{"formula": "Si in place of one Rh atom 0.5 Å below the Si-terminated MnP-type RhSi(011) surface", "case": "axes b < a < c, Si relaxes off the site", "xc": "r²SCAN+rVV10 on rescaled rev-vdW-DF2 geometries", "remark": "the same calculation in rev-vdW-DF2 missed its lab check on pure metals; reference state: a whole plane shifted sideways, so it may depend on the slab's size", "segregation energy ΔE_seg referenced to a like site 3.3 Å beneath the surface (negative values favour this site) [eV]": -0.57}
{"formula": "wurtzite CoO(0001) with 5.7 bridging OH per nm² (a model of cobalt's native oxide)", "case": "reaction O-H* + Ru(tmm)(CO)3 → O-Ru(CO)3(tmm·H)* (Ru(tmm)(CO)3 = tricarbonyl(trimethylenemethane)ruthenium) at a full inhibitor layer of acetic acid (bound by AcOH + OH* → C2H3O2* + H2O; 5.7 per nm²), less one molecule per cell,, 1.40 nm² cell, gas at 10 Pa", "xc": "transition-state theory on optB88-vdW//r²SCAN+rVV10", "remark": "not checked against measurements; a higher saddle may lie on the way; an unconfirmed saddle; other bonds change too; this method nearly closes the oxide's gap; with estimated vibrations", "log10 of the net rate per site in s⁻¹ at 150 °C, for this reaction in the absence of competing ones": -8.8, "log10 of the net rate per site in s⁻¹ at 250 °C, for this reaction in the absence of competing ones": -7.3, "log10 of the net rate per site in s⁻¹ at 350 °C, for this reaction in the absence of competing ones": -6.4}
{"formula": "amorphous SiO2", "case": "one NH3 molecule, at one cell's bottleneck, in a ring of 12 Si and 12 O atoms, centred 2.2 Å from the nearest atom of the undisturbed glass, closest contact H to O 2.10 Å, at the transition state", "xc": "r²SCAN+rVV10", "remark": "a learned potential made the glass; a lower path may be missing", "overall charge on the molecule by Bader partitioning [e]": 0.02, "bond length (maximum over the molecule's bonds) [Å]": 1.017, "largest atomic displacement u_max (glass atoms only) [Å]": 0.33, "ΔE_strain of the amorphous host [eV]": 0.38}
{"formula": "aqueous conversion of [Zn(C2H8N2)2(H2O)2]²⁺ (octahedral, singlet, ligand bound by 4 amine N) to [Zn(C2H8N2)2]²⁺ (tetrahedral, singlet, ligand bound by 4 amine N)", "case": "balanced by liquid water; ligand, in any protonation state: ethylenediamine", "xc": "ωB97M-V/SMD//B3LYP-D4 with 12 explicit outer waters and a learned potential's vibrations", "remark": "not checked against measurements; unsure by about 10 kJ/mol", "standard Gibbs free energy change at 25 °C [kJ/mol]": 21.0}
{"formula": "hexagonal gallium nitride", "case": "Li–vacancy complex (Li_Ga–V_N), total spin moment of 1 μB in the 0 charge state and 0 μB in the -1 charge state, with a metastable structure in the -1 charge state", "xc": "DD-r²SCAN", "remark": "one charge is never the lowest (negative U); such values missed their lab check", "relaxation energy in charge state 0, from the equilibrium geometry of charge state -1 [eV]": 0.93, "mean number of phonons emitted (Huang–Rhys factor) on relaxing in charge state 0 from the charge -1 geometry": 38, "accepting-mode phonon energy ħΩ for charge state 0, along the 0/-1 configuration coordinate [meV]": 22, "relaxation energy in charge state -1, from the equilibrium geometry of charge state 0 [eV]": 1.04, "mean number of phonons emitted (Huang–Rhys factor) on relaxing in charge state -1 from the charge 0 geometry": 38, "accepting-mode phonon energy ħΩ for charge state -1, along the 0/-1 configuration coordinate [meV]": 25}
{"formula": "amorphous HfO2 surface with an OH density of 6.7 nm⁻²", "case": "(cyclopentadienyl)tris(dimethylamido)hafnium adsorbed on a full inhibitor layer of methanesulfonic acid (bound by MeSO3H + OH* → CH3SO3* + H2O; 4.2 per nm²), lateral cell area 1.19 nm², under 10 Pa of gas", "xc": "transition-state theory on rev-vdW-DF2//r²SCAN+rVV10", "remark": "not checked against measurements; one patch of a glass that a learned potential made; with estimated vibrations", "log10 of the equilibrium site occupancy (fraction of sites) by the intact molecule at 250 °C, neglecting reactions": -9.6}
{"formula": "one Cl atom replacing one O atom in amorphous Ga-Zn oxide (Ga:Zn atomic ratio 1:1)", "case": "on a fourfold O site with Ga (1.92, 1.96 Å) and Zn (2.00, 2.21 Å) neighbors in the pristine host, Fermi energy at the conduction band edge, with respect to ½Cl2 and ½O2", "xc": "HISS", "remark": "a learned potential made the glass; not checked against measurements; one site in one model; the ion has left its site, so it's more like an interstitial near a neutral vacancy; includes a lasting rearrangement of the glass", "energy required to form the defect in charge state -1 [eV]": 2.16}
{"formula": "cobalt disilicide", "sg": "Fm-3m", "case": "freestanding 1.24 nm (100) film, ordered array of 7.1 fluorine adatoms per nm² on the upper face of 9 atomic layers ending in silicon on both sides", "xc": "PBEsol on rescaled r²SCAN geometries", "remark": "this method missed its lab check on elements' work functions", "average work function of the top and bottom surfaces [eV]": 5.35}
{"formula": "wet-etch step in which HF and H3O⁺ in water jointly break the Ta-O bond of the Ta2O5 cluster model TaO(OH)2-OTaO(OH)2", "case": "with 3 extra waters treated explicitly, 1 mol L⁻¹ preassembled etchant, metal first coordinates the incoming group", "xc": "ωB97M-V/C-PCM//B3LYP-D4", "remark": "this method missed its lab check; the metal has fewer neighbors than in many solids, so may react far more easily than its film; the metal may hold too few waters; ωB97M-V's barriers on metals are below measured ones; forms with a further bridge, which can be much lower, were left out", "effective activation Gibbs energy at 25 °C (maximum rise above the lowest preceding minimum, reactants included) [kJ/mol]": 89.6, "log₁₀(k_TST/s⁻¹) per bond (25 °C, [preassociated etchant] = 1 M)": -2.9}
{"formula": "gaseous HfCp2(NH2)⁺", "case": "singlet, cation of: amidobis(cyclopentadienyl)hafnium", "xc": "ωB97X-D3(BJ)", "ZPVE [eV]": 5.359}
{"formula": "amorphous Ta2O5 surface with an OH density of 4.7 nm⁻²", "case": "tricarbonyl(trimethylenemethane)ruthenium adsorbed on a full inhibitor layer of acetic acid (bound by AcOH + OH* → C2H3O2* + H2O; 3.9 per nm²), 1.27 nm² of surface per supercell", "xc": "transition-state theory on r²SCAN+rVV10", "remark": "not checked against measurements; one patch of a glass that a learned potential made; the slab has a lower form; with estimated vibrations", "Arrhenius activation energy of molecular desorption at 250 °C [eV]": 0.76, "log10 A (s⁻¹), molecular desorption, 250 °C": 17.6, "decadic logarithm of the molecular desorption rate constant in s⁻¹ at 150 °C": 8.4, "decadic logarithm of the molecular desorption rate constant in s⁻¹ at 250 °C": 10.2, "decadic logarithm of the molecular desorption rate constant in s⁻¹ at 350 °C": 11.4}
{"formula": "the reaction CHNC(CH3)NC* → CNC(CH3)NC* + H* on Co(0001)", "xc": "harmonic transition-state theory on r²SCAN+rVV10//rev-vdW-DF2", "remark": "the same calculation in rev-vdW-DF2 missed its lab check on barriers", "log₁₀ of the forward rate constant kf (s⁻¹) at 200 °C": 13.0, "log₁₀ of the forward rate constant kf (s⁻¹) at 300 °C": 13.1, "log₁₀ of the forward rate constant kf (s⁻¹) at 400 °C": 13.1, "base-10 logarithm of the per-site reverse rate constant in s⁻¹ at 300 °C and unit coverages": 6.3}
{"formula": "Ruddlesden-Popper Sr2TiO4", "case": "(001) film at +0.5% biaxial strain, space group I4/mmm, the ideal Ruddlesden-Popper cell's axes a ≤ b, single domain at 0 K and fixed strain", "xc": "DFT-LDA", "remark": "the same calculation in r2SCAN+rVV10 missed its lab check", "out-of-plane dielectric constant between fields of ±1 MV/cm": 18.0, "induced OOP polarization at a bias field of 1 MV/cm [μC/cm²]": 1.51, "capacitive energy density at 1 MV/cm (E ⊥ film plane) [J/cm³]": 0.75}
{"formula": "CNH adsorbed on Si-terminated HfSi(210) (axes b < c < a)", "xc": "rev-vdW-DF2", "net charge of the adsorbed species by Bader analysis [e]": -1.61, "ΔΦ (after minus before adsorption) at one adsorbate per 1.07 nm² [eV]": -0.13, "highest-frequency harmonic mode of the adsorbate [cm^-1]": 3301}
{"formula": "alpha-alumina", "case": "Ge–vacancy complex (Ge_Al–V_O), in the q = -1 charge state", "xc": "r2SCAN meta-GGA", "remark": "such values missed their lab check, which had only other elements", "initial-state ΔEB(Al 2p), defective minus perfect crystal, for a single atom 2.3 Å from the defect centre (lower signed value of 2 site types there) [eV]": -0.50, "Al 2p BE shift vs. defect-free bulk in the initial-state approximation (single atom 2.3 Å from the defect centre, higher-valued of 2 environments at this distance) [eV]": -0.33, "initial-state Al 2p BE shift vs. pristine bulk (one atom, 2.5 Å from defect center) [eV]": -0.47, "initial-state Al 2p BE shift vs. pristine bulk (one atom, 3.3 Å from defect center) [eV]": -0.62}
{"formula": "reaction Ru(tmm)(CO)3* + O* → Ru(CO)3* + CH2C(CH2)CH2O* on Ru(0001)", "case": "tmm: trimethylenemethane", "xc": "optB88-vdW//rev-vdW-DF2", "remark": "the same calculation in rev-vdW-DF2 missed its lab check; DFT didn't follow the whole path", "activation energy relative to the separately adsorbed reactants [eV]": 1.85}
{"formula": "amorphous AlN network", "case": "reaction Al-N + NH3 → Al-NH2 + H-N of one molecule with one Al-N bond, at one 1.86 Å bond picked for a low transition state, with the attacked Al bonded to 4 N, and the leaving N to 4 Al at angles of 86°, 107° and 162° to the bond, in the product", "xc": "r²SCAN+rVV10", "remark": "a learned potential made the glass; other bonds change too; the attacked bond doesn't fully break", "d(Al–N) between the attacked and leaving atoms [Å]": 2.02, "Al–N_mol distance at the attacked Al [Å]": 2.04, "d(N_molecule–H_transferred) [Å]": 2.10, "N(leaving)–H(transferred) distance [Å]": 1.04}
{"formula": "amorphous InGaZnO4", "case": "Ga atom (bonded to 5 O; 3.92 Å from the defect) at an O vacancy holding one H (charge -1; as H on metal; the missing O was bonded to 2 Ga and 1 Zn; nearest metals Ga at 1.6 Å, Zn at 1.6 Å, Ga at 1.9 Å, Zn at 3.6 Å and Ga at 3.8 Å)", "xc": "HSE06 on r²SCAN geometries", "remark": "such values missed their lab check; a learned potential made the glass; metals trap two of the electrons, and in HSE06 such forms are almost never as stable as charge +1; includes a lasting rearrangement of the glass", "⁷¹Ga quadrupole coupling constant (C_Q) [MHz]": -17.0}
{"formula": "wurtzite GaN with In on 33.3% of the cation sites", "case": "(0001) film at -2% biaxial strain, one quasi-random Ga32In16N48 cell, lowest unconstrained path found for polarization reversal in 48 formula units", "xc": "HSE06 on r²SCAN+rVV10 geometries", "remark": "not checked against measurements", "ΔEsw (switching barrier) [meV per formula unit]": 106.2}
{"formula": "amorphous Si3N4 with 4.3 NH2 and 4.3 NH per 100 Å² of surface", "case": "Mo(CO)6 adsorbed on a full inhibitor layer of hexafluoroacetylacetone (enol) (bound by Hhfac + NH2* → C5HO2F6* + NH3; 1.7 per nm²), 1.16 nm² of surface per supercell", "xc": "r²SCAN+rVV10", "remark": "one patch of a glass that a learned potential made; the slab has a lower form", "shortest oxygen–hydrogen distance, from the molecule to the surface [Å]": 2.36, "precursor Mo height above the top non-hydrogen atom of the undisturbed layer [Å]": 0.8, "Q_Bader(adsorbate) [e]": 0.01}
{"formula": "polar orthorhombic (Pca21) HfO2 with Tb on 12.5% of the cation sites and compensating vacancies on 3.12% of the O sites", "case": "fully relaxed, single Hf28Tb4O62 SQS", "xc": "r²SCAN+rVV10", "remark": "not checked against measurements; 4f levels left out", "calculated band gap Eg (counting any defect levels) [eV]": 4.2}
{"formula": "the gas-phase dissociative ionization e⁻ + SiHMe3 → SiMe3⁺ + H + 2 e⁻", "xc": "r²SCAN-D4//ωB97X-D3(BJ)", "remark": "not checked against measurements", "0 K thermochemical threshold energy [eV]": 10.10}
{"formula": "TiO2 in its anatase form", "case": "(001)-oriented film, in-plane lattice constants fixed to those of SrVO3, space group I41/amd", "xc": "GGA-PBEsol", "remark": "not checked against measurements", "ω_min of the optical phonons at Γ (24-atom cell, nonanalytic term excluded) [cm^-1]": 63, "highest optic-mode wavenumber at the Brillouin-zone centre (cell of 24 atoms, LO–TO splitting omitted) [cm^-1]": 787}
{"formula": "180° domain wall on the (010) plane of Pca2_1 ZrO2", "case": "tetragonal pattern retained, polar layers in registry, -2% biaxial strain perpendicular to the polar axis", "xc": "GGA-PBEsol", "remark": "not checked against measurements", "change in polarization across the wall, with oxygen staying in its cation tetrahedron [μC/cm²]": 122.0}